crystal; space group; system; theory; remark; result
cobalt (Co); P6₃/mmc, #194; step running along the [1̄21̄0] direction on the (101̄0) facet, unreconstructed, terrace ending in a close pair of planes, one layer high, from the vicinal (30-31) surface with terraces 11.9 Å wide, second lowest-energy edge termination in PBEsol, whose least coordinated atom is Co with 6 neighbours, mean over the Co atoms with 10 neighbours within 2.92 Å; DFT (PBEsol); -; "displacement u_⊥ from the bulk lattice site (normal to the vicinal plane, positive outwards) 0.02 angstrom; average relative bond-length change Δd/d_bulk -0.5 %; occupied d-band center relative to the Fermi level -2.15 eV; site-resolved magnetic moment 1.66 Bohr magnetons"
CuZn(110) slab; Pm3̄m, #221; 16.5 Å slab, relaxed in the 1×1 cell, cut between atomic planes 2.06 Å apart, with Cu and Zn outermost on both sides, for the Cu atom 2.14 Å below the outermost atom; r2SCAN meta-GGA; -; "outward displacement from the ideal bulk position 0.04 angstrom; in-plane shift Δr_∥ from the bulk lattice site 0.00 angstrom; QTAIM atomic charge -0.17 e; shortest copper-zinc distance 2.529 angstrom"
Ni₂Al₃(101̄0) slab; P3̄m1, #164; D513 structure, 17.3 Å slab, relaxed in the 1×1 cell, cut between atomic planes 1.16 Å apart, with Al outermost on one side and Ni and Al on the other, on the side cut with Al outermost, for the Ni atom 2.20 Å below the outermost atom; r2SCAN meta-GGA; -; "outward displacement from the ideal bulk position 0.04 angstrom; in-plane shift Δr_∥ from the bulk lattice site 0.02 angstrom; QTAIM atomic charge -2.54 e; shortest nickel-aluminum distance 2.425 angstrom"
lithium fluoride (LiF); Fm3̄m, #225; (211) surface plane, 15.5 Å slab, relaxed in the 1×1 cell, cut between atomic planes 0.81 Å apart, with Li and F outermost on both sides, for the Li atom 1.32 Å below the outermost atom; r2SCAN meta-GGA; the clean faces are a reconstruction, which may need heat to form; "outward displacement from the ideal bulk position -0.09 angstrom; in-plane shift Δr_∥ from the bulk lattice site 0.10 angstrom; QTAIM atomic charge 0.91 e; shortest lithium-fluorine distance 1.882 angstrom"
boron phosphide (BP); F4̄3m, #216; (110) surface plane, 19.2 Å slab, relaxed in the 1×1 cell, cut between atomic planes 1.60 Å apart, with B and P outermost on both sides, for the B atom 0.48 Å below the outermost atom; r2SCAN meta-GGA; -; "outward displacement from the ideal bulk position -0.34 angstrom; in-plane shift Δr_∥ from the bulk lattice site 0.25 angstrom; QTAIM atomic charge 0.33 e; shortest boron-phosphorus distance 1.89 angstrom"
niobium phosphide (NbP); I4₁md, #109; (001) surface plane, NbAs-type structure, 17.2 Å slab, relaxed in the 1×1 cell, cut between atomic planes 1.91 Å apart, with Nb outermost on one side and P on the other, on the side cut with P outermost, for the Nb atom 0.92 Å below the outermost atom; r2SCAN meta-GGA; "r2SCAN probably overstates the clean faces' magnetism; the clean faces are a reconstruction, which may need heat to form"; "outward displacement from the ideal bulk position 0.02 angstrom; in-plane shift Δr_∥ from the bulk lattice site 0.00 angstrom; QTAIM atomic charge 1.35 e; shortest niobium-phosphorus distance 2.533 angstrom"
lithium niobate (LiNbO₃); R3c, #161; (101̄1) surface plane, LiNbO3-type structure, 16.9 Å slab, relaxed in the 1×1 cell, a corrugated cut whose sides interlock by 0.60 Å, with O outermost on both sides, on one of the slab's two faces, for the Li atom 0.26 Å below the outermost atom; r2SCAN meta-GGA; "may depend on the slab's thickness; the slab may have begun to change phase, so it may depend on the thickness"; "outward displacement from the ideal bulk position -0.42 angstrom; in-plane shift Δr_∥ from the bulk lattice site 1.51 angstrom; QTAIM atomic charge 0.90 e; shortest lithium-oxygen distance 1.835 angstrom"
hafnium nitride (HfN); Fm3̄m, #225; (111) surface plane, 15.7 Å slab, relaxed in the 1×1 cell, cut between atomic planes 1.31 Å apart, with N outermost on one side and Hf on the other, on the side cut with N outermost, for the N atom 2.44 Å below the outermost atom; r2SCAN meta-GGA; r2SCAN probably overstates the clean faces' magnetism; "outward displacement from the ideal bulk position -0.10 angstrom; in-plane shift Δr_∥ from the bulk lattice site 0.00 angstrom; QTAIM atomic charge -1.85 e; shortest nitrogen-hafnium distance 2.2 angstrom; site-resolved magnetic moment 0.00 Bohr magnetons"